{"compound": "samarium-doped tetragonal Hf0.5Zr0.5O2 (space group P42/nmc) with Sm on 6.25% of its cation sites and compensating vacancies on 1.56% of its O sites", "system": "stress-free, one quasi-random Hf15Zr15Sm2O63 cell", "method": "r²SCAN+rVV10", "remark": "the tetragonal cell is distorted, and is tetragonal only on average", "average AIM (Bader) charge of Sm [e]": 2.21, "average AIM (Bader) charge of Hf [e]": 2.73, "average AIM (Bader) charge of Zr [e]": 2.70, "average AIM (Bader) charge of O [e]": -1.36}
{"compound": "2×2 adatom structure of clean Si(111)", "system": "reaction SiH2Cl2(g) → SiH2Cl* + Cl* (dissociative adsorption; SiH2Cl goes to the Si rest atom and Cl to the Si adatom) at an adatom and the nearest rest atom (bare Si and bare Si), 1.54 nm² cell", "method": "r²SCAN+rVV10", "new Si-Si bond length in the product [Å]": 2.35, "new Cl-Si bond length in the product [Å]": 2.07}
{"compound": "otherwise H-covered AlN(0001)", "system": "reaction H2(g) + C2H5* → H* + C2H6(g) (exchange with a surface group; the molecule's H atom bonds to the surface group's C atom, and the rest of the molecule stays on the surface) at a surface Al atom, H on three top atoms in four, a neighbouring Al bears H, 1.00 nm² cell", "method": "RPBE//r²SCAN+rVV10", "remark": "not checked against measurements", "energy of adsorption before reaction, with negative values for bound states [eV]": -0.10, "energy change on going from the separated reactants to the separated products [eV]": -0.54, "energy of reaction from isolated reactants to adsorbed products, before any product desorbs [eV]": -0.08, "desorption energy of the volatile product [eV]": -0.46}
{"compound": "amorphous Si3N4 with 4.3 NH2 and 4.3 NH per 100 Å² of surface", "system": "reaction [C11H19O2]* + HfCp(NMe2)3 → NMe2* + [C11H19O2]Hf(C5H5)(NMe2)2 (HfCp(NMe2)3 = (cyclopentadienyl)tris(dimethylamido)hafnium) at a full inhibitor layer of 2,2,6,6-tetramethyl-3,5-heptanedione (enol) (bound by Hthd + NH2* → C11H19O2* + NH3; 1.7 per nm²), less one molecule per cell,, 1.16 nm² cell, gas at 10 Pa", "method": "transition-state theory on rev-vdW-DF2//r²SCAN+rVV10", "remark": "not checked against measurements; from a constrained structure, not a true saddle; its edge-sharing tetrahedra may be unusually reactive; one patch of a glass that a learned potential made; the final products' energy is unknown; the reference layer relaxed to a lower form; the slab has a lower form; with estimated vibrations", "log10(net TOF / s⁻¹) at 150 °C, without competing reactions": -59.2, "log10(net TOF / s⁻¹) at 250 °C, without competing reactions": -48.8, "log10(net TOF / s⁻¹) at 350 °C, without competing reactions": -41.7}
{"compound": "clean (0001) surface of ruthenium", "system": "reaction [C6H5N]H* + HfCpCl3 → [C6H5N]Hf(C5H5)Cl2* + HCl (HfCpCl3 = trichloro(cyclopentadienyl)hafnium) at a full inhibitor layer of aniline (bound by aniline → C6H6N* + ½ H2; 1.9 per nm²), 1.57 nm² cell, gas at 10 Pa", "method": "transition-state theory on rev-vdW-DF2//r²SCAN+rVV10", "remark": "not checked against measurements; a higher saddle may lie on the way; from a constrained structure, not a true saddle; other bonds change too; the true top may be higher; with estimated vibrations", "log10(net TOF / s⁻¹) at 150 °C, without competing reactions": -7.2, "log10(net TOF / s⁻¹) at 250 °C, without competing reactions": -3.4, "log10(net TOF / s⁻¹) at 350 °C, without competing reactions": -0.7}
{"compound": "aqueous reaction HfF3-OSi(OH)3 + H3PO4 (Hf–O cleavage, Hf silicate cluster model)", "system": "3 further explicit waters, etchant at 1 mol/L, a path on which the metal first binds the new group", "method": "r²SCAN-D4/SMD//B3LYP-D4", "remark": "this method missed its lab check; the change with temperature is unreliable; rough, as its top isn't a saddle; the metal has fewer neighbors than in many solids, so may react far more easily than its film; the metal may hold too few waters; ωB97M-V's barriers on metals are below measured ones; forms with a further bridge, which can be much lower, were left out", "log10 of the per-bond transition state theory rate in s⁻¹ at 80 °C in 1 M etchant": 4.0, "log10 of the per-bond transition state theory rate in s⁻¹ at 160 °C in 1 M etchant": 5.6}
{"compound": "low-density amorphous structure of InGaZnO4 at 4.75 grams per cubic centimetre", "system": "O atom (bonded to 3 Ga; 3.35 Å from the defect) at an O vacancy (charge +2; the missing O was bonded to 1 In, 1 Ga and 1 Zn; nearest metals In at 2.3 Å, Zn at 2.4 Å, Ga at 2.7 Å, Zn at 2.9 Å and Zn at 3.5 Å)", "method": "r2SCAN", "remark": "such values missed their lab check; a learned potential made the glass; includes a lasting rearrangement of the glass", "¹⁷O quadrupolar coupling constant C_Q [MHz]": 2.85, "ηQ": 0.30}
{"compound": "gas-phase O⁺ formation via e⁻ + RhO → Rh + O⁺ + 2e⁻", "method": "PBE0-D3(BJ)//ωB97X-D3(BJ)", "remark": "not checked against measurements; a ground state's spin is unsure; an atom's spin-orbit lowering may be too small", "Eth (thermochemical, 0 K) [eV]": 17.79}
{"compound": "SiHF2(ads) → SiHF(ads) + F(ads) on Si-terminated CoSi2(111)", "method": "harmonic transition-state theory on optB88-vdW//rev-vdW-DF2", "remark": "the same calculation in rev-vdW-DF2 missed its lab check on barriers", "log10 of the forward rate constant in s⁻¹ at 200 °C": 7.2, "log10 of the forward rate constant in s⁻¹ at 300 °C": 8.1, "log10 of the forward rate constant in s⁻¹ at 400 °C": 8.8, "log10 of the reverse rate constant in s⁻¹ at 300 °C, per site at unit coverages": 10.4}
{"compound": "decomposition of adsorbed CHCCHCC to adsorbed CHCC and adsorbed CHC on Al/Ir-terminated IrAl(110)", "method": "rev-vdW-DF2", "C–C separation in the transition state of the bond undergoing scission [Å]": 2.24, "absolute value of the transition-state imaginary frequency, frozen slab [cm-1]": 331, "total net Bader charge of the adsorbed species in the TS geometry [e]": -1.86, "ΔZPE‡ (forward) [eV]": -0.09}
{"compound": "gaseous NI", "method": "PBE0-D3(BJ)", "electric dipole moment [D]": 1.69, "HOMO energy, E_HOMO [eV]": -7.65, "theoretical E_gap (HOMO-LUMO) [eV]": 4.77, "E_ZPVE [kJ mol⁻¹]": 3.8, "standard molar entropy S°_m(298 K) [J/(mol K)]": 243, "harmonic frequency of the strongest IR band [cm-1]": 641}
{"compound": "amorphous SiO2 network", "system": "reaction Si-O + NH3 → Si-NH2 + H-O of one molecule with one Si-O bond, at one 1.65 Å bond picked for a low transition state and for a low product, with the attacked Si bonded to 4 O, and the leaving O to 2 Si at an angle of 157° to the bond", "method": "PBE0-D3(BJ) on r²SCAN+rVV10 geometries", "remark": "not checked against measurements; a learned potential made the glass", "pre-reaction complex (PRC) formation energy from the free gas molecule and the empty glass host [eV]": -0.30}
{"compound": "reaction Mo(cyclo[C(CHCH3)CHCHCHCH])(EtCp)* → Mo(EtCp)* + cyclo[C(CHCH3)CHCHCHCH]* on Mo(110)", "method": "harmonic transition-state theory on RPBE//rev-vdW-DF2", "log10 of the forward rate constant in s⁻¹ at 200 °C": 8.3, "log10 of the forward rate constant in s⁻¹ at 300 °C": 9.2, "log10 of the forward rate constant in s⁻¹ at 400 °C": 9.8, "log10 of the reverse rate constant in s⁻¹ at 300 °C, per site at unit coverages": 12.6}
{"compound": "gaseous BBr", "system": "name: boron monobromide", "method": "PBE0-D3(BJ)//ωB97X-D3(BJ)", "vertical ionisation energy (VIE) [eV]": 9.70, "adiabatic ionization energy (AIE) [eV]": 9.46}
{"compound": "alpha-Al2O3", "space_group": "#167", "system": "Fe_i defect, charge -1, spin 1/2, about C1 symmetry, nucleus: O with 3 Al at 1.73 to 1.87 Å, 2.77 Å from the atom with the most spin", "method": "r²SCAN on HSE06 geometries", "remark": "this charge is never the stable one; the sign means little, as η is near 1", "CQ(¹⁷O) [MHz]": 1.70}
{"compound": "β-Ga2O3", "system": "N_O–N_O center, in its lowest form at each charge", "method": "DD-r²SCAN", "remark": "its two charges lie on unlike sites or axes; not checked against measurements", "E(0/+2) - E_VBM [eV]": 2.50, "rate of change with pressure of ET − EV for the (+2/0) level [meV/GPa]": -9, "pressure coefficient of the depth of the (+2/0) charge transition level below the conduction band edge [meV/GPa]": 54}
{"compound": "amorphous In-Ga-Zn oxide (In:Ga:Zn = 3:1:1)", "system": "O atom (of a hydroxyl; neighbours In at 2.12 Å (which has 7 O), In at 2.18 Å (6 O); H at 0.992 Å; 0.99 Å from the defect) at interstitial H (charge +1; as a hydroxyl; nearest metals In at 2.4 Å, In at 2.8 Å, Zn at 2.8 Å, In at 2.8 Å and In at 2.9 Å)", "method": "r²SCAN with half a core hole", "remark": "such values missed their lab check; a learned potential made the glass", "O K-edge XANES onset shift (same atom, with defect minus without) [eV]": 1.87, "E_centroid(with defect) − E_centroid(without defect) for the same atom's O K-edge absorption [eV]": 1.63}
{"compound": "a-InZnO (In:Zn = 1:1)", "system": "O atom (bonded to 1 In and 3 Zn; 3.48 Å from the defect) at interstitial H (charge -1; as a hydroxyl; nearest metals Zn at 2.5 Å, Zn at 2.6 Å, Zn at 2.7 Å, In at 2.8 Å and Zn at 3.0 Å)", "method": "LAK on r²SCAN geometries", "remark": "such values missed their lab check; a learned potential made the glass; it may ionize in a larger cell; metals trap two of the electrons, and in HSE06 such forms are almost never as stable as charge +1; includes a lasting rearrangement of the glass", "¹⁷O quadrupolar coupling constant C_Q [MHz]": -1.98}
{"compound": "bare GaAs(110)", "system": "band of the Hf-Cl stretch of Cl bonded to Hf (the higher in wavenumber of 2 such; one mode per cell) at the reacting site after the step HfCl4 → HfCl3* + Cl*, 1.4 nm² cell", "method": "r²SCAN+rVV10", "remark": "not checked against measurements; the product may have lower forms", "out-of-plane IR intensity per cell [km/mol]": 28}
{"compound": "coherent rutile TiO2/HfO2 multilayer with periodic (110) stacking", "system": "3 and 1 cation planes in turn, stress-free, space group Pm, the ideal rutile cell's axes a ≤ b", "method": "LDA", "remark": "not checked against measurements; the rutile cell can't hold a distortion that may lower it; the cell is polar, so this may be a frozen ferroelectric's response; its symmetry isn't settled; undoped rutile TiO2 comes out much too soft", "P_ionic from formal oxidation states [μC cm⁻²]": 7.0}
{"compound": "solid InF3", "space_group": "R-3c", "system": "etch reaction InF3(s) + 3 H(Me2amd)(g) → In(Me2amd)3(g) + 3 HF(g) (Me2amd = N,N'-dimethylacetamidinate)", "method": "ωB97M-V//r²SCAN+rVV10", "remark": "only r2SCAN+rVV10 has a lab check's verdict", "overall ΔE per removed atom [eV]": 2.91}
{"compound": "reaction 2 Rh(Me-amd)(CO)2(g) + 9 AlH3(N(CH3)3)(g) → Rh2Al9(s) + 2 CH3NC(CH3)NCH2(g) + 9 N(CH3)3(g) + 4 CO(g) + 29/2 H2(g)", "system": "Me-amd: N,N'-dimethylacetamidinate", "method": "r²SCAN+rVV10//rev-vdW-DF2", "remark": "this method missed its lab check, putting depositions too far uphill", "reaction energy without zero-point or thermal corrections [eV]": 0.08, "Gibbs free energy of reaction at 200 °C and 1 bar partial pressure of each gas [eV]": -11.83, "Gibbs free energy of reaction at 300 °C and 1 bar partial pressure of each gas [eV]": -14.07, "Gibbs free energy of reaction at 400 °C and 1 bar partial pressure of each gas [eV]": -16.34}
{"compound": "free-standing HfO2 slab (parent phase: tetragonal P42/nmc, orientation: (001), cation layers: 6)", "system": "indexed on a 3.6 × 3.6 × 5.2 Å cell, with 1 × (O replaced by NH) on each face per 25 Å² cell", "method": "one-shot HSE06 on r²SCAN+rVV10 orbitals and geometries", "remark": "not checked against measurements; it may have no barrier to the lower form; sensitive to the arrangement of H; only metastable", "ionization energy shift with respect to the bare film (referenced to the bulk band edge, average of both faces) [eV]": -1.02}
{"compound": "anatase TiO2", "system": "interstitial cobalt (Co_i) diffusion, path: the lowest for long-range travel, charge +3", "method": "HSE06", "remark": "a rival form or path lies close; the supercell may bias an open shell's anisotropy; not checked against measurements", "minimum eigenvalue of ΔPij = Pij(saddle) − ⟨Pij(ground state)⟩, averaged over orientations, P being the elastic dipole tensor (positive for expansion) [eV]": -1.8, "intermediate principal value of the saddle-point elastic dipole tensor relative to the orientation-averaged ground state (positive = expansive) [eV]": 1.4, "highest principal value of the activation elastic dipole tensor (saddle point minus orientation-averaged ground state, positive for expansion) [eV]": 5.0}